crystal, space group, system, method, average DOS within approximately ±0.2 eV of the Fermi level [states/eV per atom], average band velocity magnitude at E_F [10⁵ m/s]
V3Cu, Cmmm, at 5 GPa, MS-B86bl, 0.893, 3.360